Within r²SCAN, CoGaAl2 (P42/mnm) is found to have a formation energy from the elements of -0.3 eV/atom.
SrMn3HfN5 (C2/c) was studied in r²SCAN, where its formation energy from the elements equals -0.9 eV/atom.
CoF3 (C2/m) was studied in r2SCAN+U, where its formation energy from the elements equals -2.1 eV/atom. As measured, CoF3 (R-3c) has a formation enthalpy of -187 kcal/mol (single crystal, 298 K).
Within r2SCAN+rVV10, Hf2WO7 (P-1) is found to have a formation energy from the elements of -3.2 eV/atom.
Within HSE06, Li2Se2O7 (P-1) is found to have a formation energy from the elements of -1.1 eV/atom.
Sn2SbO6 (P21) was studied in r2SCAN+rVV10, where its formation energy from the elements equals -1.8 eV/atom.
SiTeS4 (I4/mcm) was studied in r2SCAN+rVV10, where its formation energy from the elements equals -0.1 eV/atom.
Within r²SCAN, Co4Rh5Pt (C2221) is found to have a formation energy from the elements of 0.0 eV/atom.
Within OFR2, Mn2NiCu (I4/mmm) is found to have a formation energy from the elements of -0.1 eV/atom.
Within r²SCAN, Co8Ni5 (R-3m) is found to have a formation energy from the elements of 0.0 eV/atom.
Within r2SCAN+U, LaVO3 (lanthanum vanadium trioxide) (Pnma) is found to have a formation energy from the elements of -3.3 eV/atom.
Within r2SCAN+rVV10, BaMg2Te3 (Cmcm) is found to have a formation energy from the elements of -1.4 eV/atom.
Within r²SCAN, CoPd17Si9 (Amm2) is found to have a formation energy from the elements of -0.6 eV/atom.
HfMoRu (Pmma) was studied in r²SCAN, where its formation energy from the elements equals -0.5 eV/atom.
Within r2SCAN+rVV10, Y2IrSe5 (C2/m) is found to have a formation energy from the elements of -1.5 eV/atom.
Sb5B24O2N22Br6F (P1) was studied in r2SCAN+rVV10, where its formation energy from the elements equals -1.3 eV/atom.